DFT results

rVV10 predicts that C20H16Br2 (P-1) (at 4.5 GPa) has a computed VBM–CBM gap of 2.53 eV.
PBEsol+D3 predicts that rhombohedral B1 Ga4 P5 (R3m, rhombohedral) (at 9 GPa) has a computed VBM–CBM gap of 0.73 eV.
optB86b-vdW predicts that trigonal Se10 Ti4 Zr1 (P-3m1, trigonal) (at 1 GPa) has a computed VBM–CBM gap of 0.00 eV.
r2SCAN gives cubic Mg3 Tm1 (Pm-3m, cubic) (on the lattice of TmIn3) a computed VBM–CBM gap of 0.00 eV.
HISS predicts that trigonal Cu3 Lu3 S5 Se1 (P31m, trigonal) has a computed VBM–CBM gap of 2.93 eV.
PBEsol+DMFT gives tetragonal Ca1 Fe4 La1 Pb4 (P4/mmm, tetragonal) a computed VBM–CBM gap of 0.00 eV.
evGW0@r²SCAN predicts that SrNiSO6 (P312) has a computed VBM–CBM gap of 3.23 eV.
PBEsol+D3 predicts that trigonal Cl6 Mg2 Pb1 (P-31m, trigonal) (+1.12% shear strain between [1-100] and [11-20]) has a computed VBM–CBM gap of 4.10 eV.
r2SCAN predicts that MgZn5O6 (C222) (-0.8% biaxial strain in the (010) plane) has a computed VBM–CBM gap of 1.56 eV.
WC predicts that orthorhombic zirconium silicate (Cmmm, orthorhombic) has a computed VBM–CBM gap of 1.46 eV. When ZrSiO4 (body-centred tetragonal, I41/amd) is measured, the band gap is 6.5 eV (approximate experimental value).
HSE06 predicts that tetragonal Au3 Co1 Ni12 (P4/mmm, tetragonal) (on the lattice of CoNi12Cu3) (remark: doubtful: the cell isn't fully relaxed) has a computed VBM–CBM gap of 0.00 eV.
HSE06 predicts that orthorhombic As2 In3 Sb1 (Immm, orthorhombic) has a computed VBM–CBM gap of 0.00 eV.
HSE06 gives orthorhombic La1 P1 S1 (Pnma, orthorhombic) (+3% uniaxial strain along [100], other dimensions held) a computed VBM–CBM gap of 0.73 eV.
LDA predicts that MnRh3O8 (R-3m) has a computed VBM–CBM gap of 0.00 eV.
LDA gives MnPd6Au2 (C2/m) a computed VBM–CBM gap of 0.00 eV.
HSEsol gives orthorhombic Al1 Ca2 Sn3 Zn4 (C222, orthorhombic) a computed VBM–CBM gap of 0.00 eV.